Simulation summary

## In3GaAs4 (P-43m), on the lattice of In3GaP4
MACE-MPA-0 (machine-learned potential) results
lowest optical phonon at the zone centre (negative if imaginary): 39.46 cm⁻¹

## NbMoN2 (P-6m2, no. 187), -2% biaxial strain in the (0001) plane
DFT (r2SCAN) results
density of states within about 0.2 eV of the Fermi level: 0.513 states/eV per atom
mean Fermi velocity: 3.606 10⁵ m/s
energy relative to the unstrained cell: 19.30 meV/atom
mean in-plane stress, positive in tension: -14.72 GPa